Computed values

α-cristobalite SiO2(101) with 4.9 single silanols per nm², reaction O-H* + SiMe3(OMe) + NH3 → O-SiMe3* + MeOH + NH3 (first ligand exchange), 1.63 nm² cell; ωB97M-V//r2SCAN+rVV10 (remark: not checked against measurements); co-adsorption energy of both molecules before reaction (negative if bound): -1.47 eV; reaction energy (from the separated reactants to the separated products): -0.36 eV; reaction energy (from the separated reactants to the separated products, at the best site found): -0.49 eV; reaction energy (from the separated reactants to the adsorbed products, before desorption): -1.43 eV; desorption energy of both gaseous products: 1.06 eV